Calculated properties

Within ωB97M-V//r²SCAN+rVV10, the reaction HfCl4 → HfCl3* + Cl* at a full inhibitor layer of 1,2,4-triazole (bound by triazole + OH* → C2H2N3* + H2O; 4.2 per nm²) on a-HfO2 (6.7 OH/nm²) (1.19 nm² of surface per supercell) (remark: not checked against measurements; one patch of a glass that a learned potential made) is found to have a transition-state energy (relative to the separated reactants) of 0.43 eV, an activation barrier (from the adsorbed state) of 1.95 eV, a shift of the transition-state energy by the inhibitor (inhibited less uninhibited surface, each at its best site) of 2.98 eV and a reaction energy (from the separated reactants to the adsorbed products) of -0.66 eV. Within optB88-vdW//r²SCAN+rVV10, the reaction Mo(CO)6 → Mo(CO)5* + CO* at a full inhibitor layer of butanethiol (bound by BuSH → C4H9S* + ½ H2; 5.6 per nm²), less one molecule per cell, on bare TiN(100) slab (1.78 nm² of surface per supercell) (remark: not checked against measurements; other bonds change too; the reference layer relaxed to a lower form) is found to have a reaction energy (from the separated reactants to the adsorbed products) of 0.96 eV.